Calculated properties

BPS4 (space group #82), (100)-oriented surface, d_slab = 13.2 Å by DFT-PBEsol → ionization energy 5.60 eV
alpha-SnO (space group #129), isolated sheet, 4-layer stack by PBE+D3(BJ) → ionization energy 4.20 eV; vs lab value: SnO (P4/nmm): ionisation energy 4.65 eV (film, p-type, measured in air, photoelectron spectroscopy in air)